Computed values

According to r2SCAN meta-GGA, F at the Ir(111)/β-Si3N4(0001) coincidence interface (1.60 nm² of interface per solute atom, surface cell ratio 25:3, relative rotation 30°, residual Si3N4 strain 3.2% / 3.2%) (remark: this method missed its lab check; an idealized interface, with no sites tried inside the Si3N4; may not be fully relaxed) has a ΔW_sep per solute atom (Rice-Wang), solute on the Ir fracture surface, negative for embrittlement of -0.14 eV and a solute-induced change in work of separation, with the solute on the Ir side after fracture of -0.01 J/m².
According to DFT (PBEsol), O at a Σ = 13 (320)[001] symmetric tilt GB in face-centred cubic Cu (0.69 nm² per solute atom) (remark: only its sign in r2SCAN was checked against measurements) has a Rice-Wang strengthening energy per solute atom (positive = strengthening, negative = embrittling), solute in its most stable site on either fracture surface of -1.12 eV.
According to RPBE, Al at the Σ19 symmetric tilt grain boundary of bcc Mo with boundary plane (116) and tilt axis [1-10] (0.61 nm² per solute atom) (remark: only its sign in r2SCAN was checked against measurements) has a Rice-Wang strengthening energy per solute atom (positive = strengthening, negative = embrittling), solute in its most stable site on either fracture surface of -0.53 eV.
At the RPBE level, C solute at the Σ13 (31-40)/[0001] symmetrical tilt grain boundary of hcp Ru (0.83 nm² per solute atom) (remark: only its sign in r2SCAN was checked against measurements; the host has moments that may be an artifact) shows a Rice-Wang strengthening energy per solute atom (positive = strengthening, negative = embrittling), solute in its most stable site on either fracture surface of -0.43 eV.
According to RPBE, F interstitial at the Σ5 (310)[001] symmetric tilt grain boundary in CsCl-type NiAl (0.78 nm² per solute atom) (remark: not checked against measurements) has a Rice-Wang strengthening energy per solute atom (positive = strengthening, negative = embrittling), solute in its most stable site on either fracture surface of -2.70 eV.
At the DFT (PBEsol) level, W at the coincidence interface of Mo(110) with Ta-terminated WC-type TaN(0001) (one solute atom per 1.05 nm², matched at 15:14 surface cells, rotated by 0.4°, TaN strained by 1.4% and -0.7%) (remark: the same calculation in r2SCAN missed its lab check; an idealized interface, with no sites tried inside the TaN) shows a ΔW_sep per solute atom (Rice-Wang), solute on the Mo fracture surface, negative for embrittlement of 0.02 eV.
According to DFT (PBEsol), an interstitial N at the Σ11 symmetric tilt grain boundary (113)[1-10] in NiSi2 with the fluorite (CaF2) structure (0.72 nm² per solute atom) (remark: not checked against measurements) has a Rice-Wang strengthening energy per solute atom (positive = strengthening, negative = embrittling), solute in its most stable site on either fracture surface of -0.62 eV.